compound; system; theory; remark; E_t − E_v (+3/+2), a-In3GaZn2O8 [eV]; separation between the amorphous In3GaZn2O8 conduction-band edge and the +3/+2 trap level, E_C − E_t [eV]; E_t − E_v (+3/+2), a-HfO2 [eV]; separation between the amorphous HfO2 conduction-band edge and the +3/+2 trap level, E_C − E_t [eV]
interstitial C near the a-HfO2/a-In3GaZn2O8 interface; 0.9 Å into the amorphous In3GaZn2O8 from interface 2, bonded to 3 O at charge +4, bonded to 1 In + 2 O at charge +2; HSE06; "one site in one model; a metastable level; the glass itself may hold the carrier; includes a wider rearrangement of the stack; not converged with the cell's size; this method missed its lab check"; 1.88; 0.38; 1.88; 3.68